DFT results

[HSE06+D3(BJ)] Hf₂NbSe₃Te₃ (P1): density of states within about 0.4 eV of the Fermi level = 0.343 states/eV per atom